Calculations on the Y–H complex (Y_La–H_i) in hexagonal La2O3 (charge 0, spin 1/2, about Cs symmetry, nucleus: H with 6 O at 2.45 to 2.56 Å and 6 La at 2.72 to 2.77 Å, part of the defect and with the most spin) with PBEsol on HSE06 geometries (remark: this charge is never the stable one) yield a ¹H Fermi contact coupling of 921 MHz, an axial component b of the ¹H hyperfine tensor (with A∥ = a + 2b) of 1.93 MHz and a spin density integrated over the atom's Voronoi cell of 0.542 electrons.
Calculations on Mg on Al's site next to interstitial H in θ-Al2O3 (C2/m) (charge -1, spin 1/2, on the Al site with 6 O at a mean 1.93 Å, about C1 symmetry, nucleus: H with 1 O at 1.43 Å, part of the defect and with the most spin) with r2SCAN on HSE06 geometries (remark: this charge is never the stable one) yield a ¹H Fermi contact coupling of 809 MHz, an axial component b of the ¹H hyperfine tensor (with A∥ = a + 2b) of 12.5 MHz and a spin density integrated over the atom's Voronoi cell of 0.496 electrons.
With DD-PBE0 on HSE06 geometries, we obtain for the Al–H complex (Al_Si–H_i) in zircon-type HfSiO4 (charge +1, spin 1/2, about C1 symmetry, nucleus: H with 1 O at 0.98 Å and 1 Hf at 2.51 Å, part of the defect, 2.52 Å from the atom with the most spin) a ¹H Fermi contact coupling of 0.47 MHz, an axial component b of the ¹H hyperfine tensor (with A∥ = a + 2b) of 3.87 MHz and a spin density integrated over the atom's Voronoi cell of 0.000 electrons.
Calculations on the W–H complex (W_Hf–H_i) in ordered Hf0.5Zr0.5O2 (Pc) (polar orthorhombic phase, Hf and Zr in alternate (001) planes, charge -2, spin 1/2, about C1 symmetry, nucleus: H with 1 W at 1.71 Å, 1 Zr at 2.16 Å and 1 Hf at 2.21 Å, part of the defect, 1.71 Å from the atom with the most spin) with PBEsol on HSE06 geometries yield a ¹H Fermi contact coupling of -23.0 MHz, an axial component b of the ¹H hyperfine tensor (with A∥ = a + 2b) of 8.96 MHz and a spin density integrated over the atom's Voronoi cell of 0.034 electrons.
Calculations on the F–H complex (F_O–H_i) in alpha-quartz GeO2 (charge +1, spin 1/2, about C1 symmetry, nucleus: H with 1 O at 0.99 Å, part of the defect, 2.47 Å from the atom with the most spin) with PBEsol on HSE06 geometries (remark: this charge is never the stable one) yield a ¹H Fermi contact coupling of 10.1 MHz, an axial component b of the ¹H hyperfine tensor (with A∥ = a + 2b) of 4.04 MHz and a spin density integrated over the atom's Voronoi cell of 0.011 electrons.
With HSE06, we obtain for the Ti–H complex (Ti_Si–H_i) in 4H-SiC (P6_3mc) (4H polytype, charge 0, spin 1/2, on the quasi-cubic site of Si, about Cs symmetry, nucleus: H with 1 C at 1.12 Å and 1 Ti at 1.78 Å, part of the defect, 1.78 Å from the atom with the most spin) (remark: this charge is never the stable one) a ¹H Fermi contact coupling of -0.11 MHz, an axial component b of the ¹H hyperfine tensor (with A∥ = a + 2b) of 15.2 MHz, a spin density integrated over the atom's Voronoi cell of 0.052 electrons, a net s-electron spin within the atom's projector augmented-wave sphere of 0.001 electrons and a p-orbital spin population in the atom's PAW sphere of 0.004 electrons.
With HSE06, we obtain for the O–H complex (O_N–H_i) in h-BN (P6_3/mmc) (at the measured lattice, charge +1, spin 1/2, about Cs symmetry, nucleus: H with 1 B at 1.35 Å, part of the defect and with the most spin) a ¹H Fermi contact coupling of 748 MHz, an axial component b of the ¹H hyperfine tensor (with A∥ = a + 2b) of 13.3 MHz, a spin density integrated over the atom's Voronoi cell of 0.345 electrons, a net s-electron spin within the atom's projector augmented-wave sphere of 0.197 electrons and a p-orbital spin population in the atom's PAW sphere of 0.006 electrons.
Calculations on the Sc–H complex (Sc_Hf–H_i) in monoclinic HfO2 (P2_1/c) (charge -1, spin 1/2, about C1 symmetry, nucleus: H with 1 O at 0.99 Å, 1 Hf at 2.35 Å and 1 Sc at 2.38 Å, part of the defect, 2.35 Å from the atom with the most spin) with DD-PBE0 on HSE06 geometries (remark: this charge is never the stable one) yield a ¹H Fermi contact coupling of -10.6 MHz, an axial component b of the ¹H hyperfine tensor (with A∥ = a + 2b) of 11.6 MHz and a spin density integrated over the atom's Voronoi cell of 0.175 electrons.
Calculations on the Ag–H complex (Ag_Si–H_i) in c-Si (charge 0, spin 1, about C3v symmetry, nucleus: H with 1 Si at 1.49 Å and 1 Ag at 1.96 Å, part of the defect, 3.16 Å from the atom with the most spin) with r2SCAN on HSE06 geometries (remark: not fully relaxed) yield a ¹H Fermi contact coupling of 1.01 MHz, an axial component b of the ¹H hyperfine tensor (with A∥ = a + 2b) of 0.64 MHz and a spin density integrated over the atom's Voronoi cell of 0.037 electrons.